crystal; case; method; remark; favored charge state at E_F = E_V of monoclinic HfO₂ [e]; most stable charge state with the Fermi level at the conduction-band minimum of monoclinic HfO₂ [e]
Sc on Hf's site near the interface of monoclinic HfO2(001) on amorphous SiO2; 1.1 Å from interface 2 on the m-HfO₂ side, 7-fold O-coordinated site; HISS; "one site in one model; shallow levels aren't counted"; 1; -1